{"compound": "InAlP2", "space_group": "R3m", "system": "+2% biaxial strain in the (0001) plane, other dimensions held", "method": "vdW-DF-cx", "electron effective mass m* [m_e]": 0.11}
{"compound": "rhombohedral CoCrO₃", "space_group": "R3c", "method": "vdW-DF-cx", "remark": "not the ground state; doubtful: the gap is so narrow that the bands may be inverted", "electron effective mass m* [m_e]": 3.64}
{"compound": "chalcopyrite magnesium silicon phosphide", "method": "DFT (LDA)", "electron effective mass m* [m_e]": 0.35}
{"compound": "rhombohedral Al₄GaP₅", "space_group": "R3m", "system": "under biaxial strain of +2% in the (0001) plane", "method": "DFT-PBEsol", "electron effective mass m* [m_e]": 0.34}
{"compound": "trigonal magnesium phosphide", "space_group": "P3̄m1", "method": "DFT-r2SCAN", "electron effective mass m* [m_e]": 0.34}
{"compound": "Li4AgCl5", "space_group": "R-3m", "system": "+2% uniaxial strain along [11-20]", "method": "DFT-PBE", "electron effective mass m* [m_e]": 0.71}
{"compound": "orthorhombic zirconium germanate", "space_group": "Cmmm", "method": "PBE+U", "electron effective mass m* [m_e]": 0.36}
{"compound": "monoclinic TiLa₂CaO₆", "space_group": "P2₁/c", "method": "DFT (LDA)", "electron effective mass m* [m_e]": 1.50}